SrCoSeO₆ [No. 149], (112̄0) face, t_film = 7.3 Å / r2SCAN meta-GGA / CBM depth below vacuum 6.1 eV
In2Al3P5 [R3m], (11-20) surface, 6.0 Å film / HSEsol / CBM depth below vacuum 4.7 eV